DFT results

Task: estimate the optB88-vdW result for TaAl₂ [No. 59].
Answer: volume per atom 17 Å³/atom

Task: estimate the r2SCAN+D3(BJ)-ATM result for potassium azide [No. 166] (shear strain of +2.25% between the [11̄00] and [112̄0] directions).
Answer: strain energy per atom 0.146 meV per atom and τ_shear 0.105 GPa